Simulation summary

cubic Y₃GaO (space group Pm-3m), neutral yttrium vacancy (VY), 40 atoms/cell | HSE06 | density of states N(E) averaged over approximately E_F ± 0.4 eV: 0.477 states/eV per atom
Zn2Si2PSb3 (space group C2) | PET-MAD-S 1.6+D3(BJ) (machine-learned potential) | Debye temperature from elastic wave velocities: 310.0 K
InSbTe2 (space group R3m), (11-20) surface, 6.4 Å film | PBEsol | electron affinity: 4.23 eV
Rh3CuAl4 (space group Pmmm), Ni substituting for Cu, 1 in 4 | r²SCAN+rVV10 | density of states N(E) averaged over approximately E_F ± 0.4 eV: 0.364 states/eV per atom
cubic Mg₂YAu (space group F-43m), scandium substituting for yttrium (ScY), 1 out of 8 | MS2 (remark: doubtful: it includes the strain energy of another functional's geometry) | substitutional energy: 0.14 eV
orthorhombic Zn₂Cl₃Br (space group Pmm2), antimony substituting for zinc (SbZn) (next to 2 Br and 2 Cl), 1 out of 8 | vdW-DF-cx | substitutional energy: 2.60 eV
trigonal RuRh₄Pt₇ (space group P-3m1), palladium substituting for rhodium (PdRh) (site 1 of 2), 25% Pd doping | PBEsol | density of states N(E) averaged over approximately E_F ± 0.4 eV: 1.480 states/eV per atom
orthorhombic silicon monotelluride (space group Cmc2₁), 2D sheet, layer count 2 | LDA | VBM depth below vacuum: 4.70 eV